Calculated properties

Calculations on GeSn2 in #164 (under an applied pressure of 4.5 GPa) with PET-OMAD-S (machine-learned potential) yield a volume of 28.2 Å³ per atom. In experiments on NiFe (P4/mmm), a = 2.533, c = 3.582 Å (tetrataenite, X-ray diffraction). In experiments on NiFe (tetrataenite, P4/mmm), the density is 8.275 g/cm³ (calculated from cell). Calculations on L10 NiFe in #123 (optimized from a Cmmm geometry) with DFT (PBE) yield a density of 8.421 g/cm³, a mean distance to the nearest neighbour of 2.512 Å, a lattice constant a of 2.512 Å, a lattice constant c of 3.581 Å and a shortest distance from Ni to another atom of 2.512 Å. With PET-MAD-S 1.6 (machine-learned potential), we obtain for SnSi2O6 in C2 (-3% uniaxial strain along [100]) a volume of 14.1 Å³ per atom. With DFT (PBEsol), we obtain for BaPO2I in #63 a density of 4.895 g/cm³, a mean distance to the nearest neighbour of 2.320 Å, a lattice constant a of 5.800 Å, a lattice constant b of 15.47 Å, a lattice constant c of 4.947 Å and a mean distance from the P site to its 4 nearest neighbours of 1.804 Å. With DFT (PBEsol), we obtain for an ultrathin sheet of As2Te3 (isotropic in-plane strain of -0.8%) an energy relative to the unstrained cell of 0.836 meV/atom and a mean in-plane stress, positive in tension of -0.407 N/m. With DFT (LDA), we obtain for InAlZnO4 in #160 a mean electron effective mass of 0.26 electron masses. With PBE+D3, we obtain for GeSiO4 in Cmmm (at 6 GPa) a mean electronic relative permittivity of 3.802. With HSE06@PBE, we obtain for Ga5AlP4As2 in #8 a calculated band gap of 2.11 eV. With DFT (PBE), we obtain for Pb3ZrTi2O9 in #99 (under biaxial strain of -1.2% in the (100) plane) a mean electron effective mass of 0.96 electron masses. Calculations on ScAlO3 in R32 with DFT (PBEsol) yield a mean electron effective mass of 1.79 electron masses. Calculations on OsMnCoSi in #216 with DFT (PBEsol) yield a bulk modulus of 272 GPa. With DFT (LDA), we obtain for NbHf3Se2Te6 in #156 (remark: doubtful: it includes the strain energy of another functional's geometry) a formation energy of -0.70 eV per atom. Calculations on LaPd2 in #191 (under biaxial strain of +1% in the (0001) plane) with DFT (PBEsol) yield a lattice constant a of 4.528 Å, a lattice constant c of 3.681 Å, a density of 8.936 g/cm³, a mean distance to the nearest neighbour of 2.809 Å, a shortest distance from La to its first shell of neighbours of 3.197 Å and a longest distance from La to its first shell of neighbours of 3.197 Å. Calculations on Ga4SiO8 in #12 with MACE-MPA-0 (machine-learned potential) yield a volume of 10.9 Å³ per atom. Calculations on Sr2AlTaO6 in P4/mmm (+1% uniaxial strain along [100]) with DFT (PBEsol) yield an energy relative to the unstrained cell of 1.126 meV/atom and a uniaxial stress, positive in tension of 3.225 GPa. With DFT (PBE), we obtain for V4NiAs in #124 a net magnetic moment of 0.00 μB per atom.